Simulation summary

| Compound | Space group | System | Method | Remark | m_loc(Si), q = -1, PAW-sphere projection [Bohr magnetons] |
|---|---|---|---|---|---|
| BN | F-43m | interstitial Si | r2SCAN | the spin is unsure; a lower state may be missing; the guest may have taken a host atom's site | 0.00 |